OH-terminated amorphous HfO₂ (6.7 OH nm⁻²), O atom (bonded to C, and to Hf of the surface) of intact adsorbed tBuCOOH, surface coverage 0.84 nm⁻²; r2SCAN+rVV10 (remark: one small patch, and a learned potential made the glass; at best metastable, as a reacted form is lower); d(O–C) 1.24 angstrom; O–Hf bond length to the surface 2.28 angstrom; z − z(top heavy atom of the adsorbate-free surface) -1.3 angstrom
bare Ge(100), with buckled dimers (p(2×2)), O atom (in C5MoO5; bonded to C; one of 5 alike) of reacted Mo(CO)6 (split into C5MoO5 (on Ge) and CO (on Ge)), coverage 0.78 per nm²; r2SCAN+rVV10 (remark: other products may be lower); d(O–C) 1.14 angstrom; z − z(top heavy atom of the adsorbate-free surface) 2.9 angstrom
OH-terminated amorphous Al₂O₃ (7.2 OH nm⁻²), O atom (bonded to C and Si, and to Al of the surface) of intact adsorbed SiMe3(OMe), surface coverage 0.90 nm⁻²; r2SCAN+rVV10 (remark: one small patch, and a learned potential made the glass; the surface is metastable, as it has a lower form); d(O–C) 1.45 angstrom; d(O–Si) 1.73 angstrom; O–Al bond length to the surface 1.98 angstrom; z − z(top heavy atom of the adsorbate-free surface) 0.0 angstrom
O-precovered Ru(0001) (0.25 ML, hcp sites, 2×2), O atom (bonded to C, and to Ru of the surface; one of 2 alike) of intact adsorbed RuCpEt(CO)2, surface coverage 0.99 nm⁻²; r2SCAN+rVV10 (remark: at best metastable, as a reacted form is lower); d(O–C) 1.24 angstrom; O–Ru bond length to the surface 2.15 angstrom; z − z(top heavy atom of the adsorbate-free surface) 0.9 angstrom
hydroxylated monoclinic ZrO2(-111), with 4.5 bridging OH per nm², O atom (in C5H7O2; bonded to C, and to Zr of the surface) of reacted acetylacetone (enol) (split into C5H7O2 (on Zr) and H (on O)), coverage 0.75 per nm²; r2SCAN+rVV10 (remark: other products may be lower); d(O–C) 1.27 angstrom; O–Zr bond length to the surface 2.20 angstrom; z − z(top heavy atom of the adsorbate-free surface) 1.0 angstrom
Si₃N₄(0001) (β phase, NH₂: 6.0 nm⁻², NH: 6.0 nm⁻²), O atom (in C4H8O; bonded to C, and to Si of the surface) of reacted butanal (turned into C4H10NO (with NH2 from the slab, on Si)), surface coverage 0.67 nm⁻²; r2SCAN+rVV10 (remark: other products may be lower); d(O–C) 1.40 angstrom; O–Si bond length to the surface 1.66 angstrom; z − z(top heavy atom of the adsorbate-free surface) -0.1 angstrom
Cl-terminated Si(100)-(2×1) (one Cl per dimer atom), O atom (in C4H12HfO4; bonded to C and Hf, and to Si of the surface; one of 2 alike) of reacted Hf(OMe)4 (turned into C4H12Cl2HfO4 (with Cl2 from the slab, on Si)), surface coverage 0.85 nm⁻²; r2SCAN+rVV10 (remark: other products may be lower); d(O–C) 1.46 angstrom; d(O–Hf) 2.41 angstrom; O–Si bond length to the surface 1.69 angstrom; z − z(top heavy atom of the adsorbate-free surface) -0.2 angstrom
OH-terminated amorphous SiO₂ (4.1 OH nm⁻²), O atom (in a molecule with no bond to the surface; bonded to C; accepting 2 H bonds from O) of intact adsorbed MeCHO, surface coverage 0.69 nm⁻²; r2SCAN+rVV10 (remark: one small patch, and a learned potential made the glass; the surface is metastable, as it has a lower form; at best metastable, as a reacted form is lower); d(O–C) 1.22 angstrom; shortest H-bond length H···A (accepted from O) 1.72 angstrom; z − z(top heavy atom of the adsorbate-free surface) -0.4 angstrom
gaseous bis(acetylacetonato)platinum (Pt(acac)2), O atom (bonded to C and Pt; one of 4 alike), isolated molecule; r2SCAN+rVV10; d(O–C) 1.28 angstrom; d(O–Pt) 1.98 angstrom
uncovered (111) face of copper, O atom (bonded to C, and to Cu of the surface) of intact adsorbed MeCHO, surface coverage 1.14 nm⁻²; r2SCAN+rVV10; d(O–C) 1.22 angstrom; O–Cu bond length to the surface 2.13 angstrom; z − z(top heavy atom of the adsorbate-free surface) 2.2 angstrom
0.25 ML O(fcc)/Ir(111)-(2×2), O atom (bonded to C, and to Ir of the surface) of intact adsorbed Mo(CO)6, surface coverage 0.98 nm⁻²; r2SCAN+rVV10 (remark: partly dissociated, with a bond stretched by over 18%; at best metastable, as a reacted form is lower; a bond of the surface opens); d(O–C) 1.21 angstrom; O–Ir bond length to the surface 2.31 angstrom; z − z(top heavy atom of the adsorbate-free surface) 1.1 angstrom
pristine NiAl (110) facet, O atom (in CO; bonded to C) of reacted Cr(CO)6 (split into C5CrO5 (on Al and Ni) and CO (on Ni)), surface coverage 1.08 nm⁻²; r2SCAN+rVV10 (remark: other products may be lower); d(O–C) 1.15 angstrom; z − z(top heavy atom of the adsorbate-free surface) 2.9 angstrom
4H-SiC [P63mc], interstitial O next to interstitial O, 4H polytype, charge 0, Cs symmetry; RPBE at r2SCAN's lattice; smallest bond length r(O–C) at the defect centre 1.399 angstrom; defect bond length d_O-C (2nd shortest) 1.426 angstrom
pristine TiN (100) facet, O atom (bonded to C, and to Ti of the surface) of intact adsorbed benzaldehyde, surface coverage 0.86 nm⁻²; r2SCAN+rVV10; d(O–C) 1.34 angstrom; O–Ti bond length to the surface 1.95 angstrom; z − z(top heavy atom of the adsorbate-free surface) 2.0 angstrom
gaseous dimethoxydimethylsilane (SiMe2(OMe)2), O atom (bonded to C and Si; one of 2 alike), single molecule in vacuum; r2SCAN+rVV10; d(O–C) 1.42 angstrom; d(O–Si) 1.65 angstrom
uncovered (110) face of tungsten, O atom (bonded to C, and to 2 W of the surface) of intact adsorbed EtCOOH, surface coverage 0.88 nm⁻²; r2SCAN+rVV10; d(O–C) 1.45 angstrom; shortest O–W bond length to the surface 2.11 angstrom; maximum O–W bond distance to the substrate 2.17 angstrom; z − z(top heavy atom of the adsorbate-free surface) 1.6 angstrom